According to r2SCAN+rVV10, the (010) surface of non-polar orthorhombic (Pbcn) HfO2 (bare, lowest termination found) (remark: not checked against measurements) has a surface energy of 1.74 J/m².

At the RPBE//r2SCAN+rVV10 level, a full inhibitor layer of aniline (bound by aniline → C6H6N* + H*) on bare C54-TiSi2(001) (1.57 nm² cell, 4.5 molecules per nm²) (remark: r2SCAN+rVV10 missed its lab check on layers' densities and losses; the full layer is bonded otherwise than a lone molecule; the slab has a lower form) shows a mean reaction energy per molecule of 0.02 eV and a reaction energy of putting back the most weakly held molecule of 1.05 eV.

According to ωB97X-D3(BJ), gaseous Zr(tBu)Cl3⁺ (doublet, cation of: (tert-butyl)trichlorozirconium) has a zero-point energy of 3.355 eV.

According to r2SCAN, tetragonal LaNi2Ge2 (space group #139) (crystal structure from r2SCAN) has a ballistic conductance per area (across the (001) plane) of 0.667 ×10¹⁵ S/m², a ballistic conductance per area (across the (100) plane) of 0.611 ×10¹⁵ S/m², a ballistic conductance per area (across the (110) plane) of 0.596 ×10¹⁵ S/m², a ballistic conductance per area (across the (101) plane) of 0.664 ×10¹⁵ S/m² and a ballistic conductance per area (across the (111) plane) of 0.632 ×10¹⁵ S/m².

At the LAK on r2SCAN geometries level, a Zn atom (neighbours O at 1.95, 2.02, 2.03 and 2.06 Å; nearest metal Zn at 3.02 Å; 4.21 Å from the defect) at an O vacancy (charge +1; the missing O was bonded to 1 Ga and 2 Zn; nearest metals Ga at 1.8 Å, Zn at 2.1 Å, Zn at 2.3 Å, Zn at 3.2 Å and Ga at 3.4 Å) in amorphous ternary oxide containing gallium and zinc in a mole ratio of 1 to 2 (remark: a learned potential made the glass; it may ionize in a larger cell; this form is never the stable one in HSE06) shows a net s spin on the atom (in its PAW sphere) of 0.008 electrons, a net p spin on the atom (in its PAW sphere) of 0.003 electrons and a net d spin on the atom (in its PAW sphere) of 0.001 electrons.

According to HSE06 on r2SCAN geometries, an In atom (bonded to 6 O; 3.88 Å from the defect) at an O vacancy (charge +2; the missing O was bonded to 4 In; nearest metals In at 2.3 Å, In at 2.3 Å, In at 2.5 Å, In at 2.6 Å and Ga at 3.7 Å) in a-In–Ga–Zn–O with cation ratio In:Ga:Zn = 4:1:1 (remark: such values missed their lab check, which had only other elements; a learned potential made the glass) has a quadrupole coupling C_Q of ¹¹⁵In of 284 MHz.

According to PBEsol, an O vacancy in a stack of amorphous Al2O3 between TiN(001) electrodes with 5.2 more O per nm² (2.1 Å from the electrode's outer plane at interface 2, at a site bonded to 1 Al + 1 Ti, 8.6×10¹³ per cm²) (remark: one site in one model) has a number of Bader electrons that the electrode gains from the defect of 0.72.

According to HSE06 on r2SCAN geometries, an O atom (bonded to 2 In and 2 Ga; 2.79 Å from the defect) at an O vacancy holding one H (charge -1; as H on metal; the missing O was bonded to 1 In, 1 Ga and 1 Zn; nearest metals Ga at 1.8 Å, Zn at 2.1 Å, In at 2.6 Å, Zn at 2.7 Å and Zn at 3.3 Å) in InGaZnO4 in the amorphous phase (remark: such values missed their lab check; a learned potential made the glass; it may ionize in a larger cell; metals trap two of the electrons, and in HSE06 such forms are almost never as stable as charge +1; includes a lasting rearrangement of the glass) has a quadrupole coupling C_Q of ¹⁷O of 1.92 MHz.

According to r2SCAN, interstitial Al in Al3Y (space group P63/mmc) (in an open site, not as a dumbbell, lowest such form found) has a relaxation volume (96-site supercell) of 28.6 Å³.

According to rev-vdW-DF2//r2SCAN+rVV10, the etch step (*O)3SiBr + HF(g) + H2O(g) → (*O)2SiBrF + *OH + H2O(g) (HF breaking the Si-O back bond, with H2O as the proton's relay) on α-cristobalite SiO2(101) at a single-silanol coverage of 4.9 groups/nm² (lateral cell size: 1.63 nm²) (remark: r2SCAN+rVV10 missed its lab check on barriers) has an activation barrier (from the adsorbed state) of 1.43 eV, a transition-state energy (relative to the separated reactants) of 0.12 eV and a reverse barrier (from an intermediate) of 0.31 eV.

At the transition-state theory on r2SCAN-D4//PBE0-D3(BJ) level, the gas-phase reaction Ti(OMe)4 → TiH(OMe)3 + HCHO (remark: not checked against measurements; the saddle lies below the separated products) shows a log10 of the high-pressure rate constant in s⁻¹ (200 °C) of -12.6, a log10 of the high-pressure rate constant in s⁻¹ (300 °C) of -8.0 and a log10 of the high-pressure rate constant in s⁻¹ (400 °C) of -4.7.

At the scalar-relativistic r2SCAN level, the Be–Na pair (neutral atoms, isolated) (lowest electronic state found, positive when Na carries the partial positive charge) shows a dipole moment (0.6 Å apart) of -1.86 D, a dipole moment (0.7 Å apart) of 3.57 D, a dipole moment (0.8 Å apart) of 3.81 D, a dipole moment (0.9 Å apart) of 3.93 D, a dipole moment (1 Å apart) of 3.98 D and a dipole moment (1.1 Å apart) of 4.02 D.

At the r2SCAN level, an O atom (bonded to 2 In and 1 Ga; 3.05 Å from the defect) at an O vacancy holding one H (charge +1; as H on metal; the missing O was bonded to 3 In and 1 Ga; nearest metals Ga at 1.8 Å, In at 2.3 Å, In at 2.4 Å, In at 2.8 Å and In at 3.7 Å) in amorphous In-Ga oxide (In:Ga = 3:1) (remark: such values missed their lab check; a learned potential made the glass) shows a quadrupole coupling C_Q of ¹⁷O of 4.81 MHz and a field-gradient asymmetry η of 0.80.

At the scalar-relativistic MP2 level, the P–Hg pair (neutral atoms, isolated) (energies in the center-of-mass system, classical scattering by the repulsive branch of the lowest state identified) (remark: not checked against measurements) shows a momentum-transfer cross section (at 100 eV) of 4.15 Å², a momentum-transfer cross section (at 300 eV) of 2.61 Å² and a momentum-transfer cross section (at 1000 eV) of 1.40 Å².

According to rev-vdW-DF2, gaseous Dy(iPr-guan)3 (from the crystal with space group P-1, 2 formula units per primitive cell) has a dipole moment of 0.03 D, a lowest harmonic wavenumber of 31 cm-1 and a mean Dy-N bond length of 2.381 Å.

According to rev-vdW-DF2, Ni_4/hydroxylated α-Al2O3(0001) with 15.3 μ-OH per nm² (lowest-lying isomer found, unreacted with the support) (remark: the same calculation in r2SCAN+rVV10 missed its lab check; may include a change of the surface itself; a cluster changed between flat and heaped in this method; the flat form isn't level) has a binding energy per atom against isolated adatoms (positive if bound) of 1.36 eV, an energy to detach one atom as an isolated adatom of 2.18 eV, an energy per atom relative to the bulk metal of 2.21 eV and an energy to split into adsorbed clusters of 2 and 2 atoms of 2.28 eV.

According to CCSD(T)//PBE0-D3(BJ), the gas-phase reaction SbH2(OEt) → SbH + EtOH (remark: not checked against measurements) has a reaction enthalpy at 298 K of 93.5 kJ/mol.

At the r2SCAN+rVV10 level, a 4-atom Rh cluster on bare WC(0001), ending in W (lowest flat-lying form) shows a shortest Rh-Rh distance within the cluster of 2.82 Å, a shortest distance to a surface W atom of 2.46 Å, a net Bader charge on the cluster of -2.50 e, a net Hirshfeld spin moment on the cluster of 0.0 μB and an adhesion energy against the free cluster frozen in this shape (positive if bound) of 20.34 eV.

At the r2SCAN level, interstitial H (H_i) in zircon-type ZrSiO4 (q = +1) shows a Bader charge of Si (one atom 3.3 Å from the defect's centre) of 3.19 e, a Bader charge of O (one atom 3.4 Å from the defect's centre) of -1.50 e and a Bader charge of O (one atom 4.3 Å from the defect's centre) of -1.46 e.

At the r2SCAN + spin-orbit coupling + Boltzmann transport with a constant relaxation time level, tetragonal LaRhIn5 (space group #123) (crystal structure from r2SCAN) (remark: the same calculation in r2SCAN missed its lab check on Hall coefficients for a constant mean free path) shows an ordinary weak-field Hall coefficient at 295 K (negative if electron-like) (field along a) of 1.93 ×10⁻¹⁰ m³/C, an ordinary weak-field Hall coefficient at 295 K (negative if electron-like) (field along c) of -3.88 ×10⁻¹⁰ m³/C and an ordinary weak-field Hall coefficient at 295 K (negative if electron-like) (averaged over directions) of -0.007 ×10⁻¹⁰ m³/C.

At the PBEsol on r2SCAN geometries level, an intrinsic fault in the stacking of the (111) planes of a random zincblende Cd0.25Zn0.75Te alloy (no segregation) (remark: the same calculation in r2SCAN missed its lab check) shows a fault energy of 17.2 mJ/m².

At the BEEF-vdW + harmonic transition-state theory on rescaled rev-vdW-DF2 geometries and vibrations level, outdiffusion of atomic fluorine at the aluminum/rhodium-terminated RhAl(110) surface (1.3 F atoms/nm², from its most stable site 2.15 to 4.3 Å deep to that on the surface) (remark: not checked against measurements) shows a log10 of the rate constant in s⁻¹ (200 °C) of 8.7, a log10 of the rate constant in s⁻¹ (300 °C) of 9.4 and a log10 of the rate constant in s⁻¹ (400 °C) of 9.9.

According to r2SCAN+rVV10, the reaction N-H* + Ru(acac)2(CO)2 → N-Ru(acac)(CO)2* + Hacac (Ru(acac)2(CO)2 = bis(acetylacetonato)dicarbonylruthenium) on AlN(0001) with three NH2 and one NH3 per four surface Al atoms (1.00 nm² periodic slab model) (remark: not checked against measurements; the polar slab has an unscreened field) has a reaction energy (from the separated reactants to the adsorbed products) of 0.44 eV, a reaction energy (from the separated reactants to the separated products) of 1.03 eV, a reaction energy (from the separated reactants to the separated products, with the surface annealed) of -0.22 eV and a desorption energy of the gaseous product of 0.59 eV.

At the PBEsol ΔSCF on r2SCAN+rVV10 geometries level, a Hf atom (in Cl3Hf; bonded to 3 Cl, and to 2 O of the surface) of the adsorbed product of the step O-H* + HfCl4 → O-HfCl3* + HCl on hydroxylated anatase TiO2 (001) facet with 4.7 singly coordinated OH groups per nm² (θ = 0.78 nm⁻²) (remark: its lab check passed, but had no case like this; the real surface's full reconstruction is left out; its calibration, in a metal, may not carry over; the product may have lower forms; less sure for a transition metal in a compound) shows a core-level Hf 4f7/2 binding energy (from the vacuum level of the adsorbate-free surface, calibrated to one measured line) of 21.94 eV.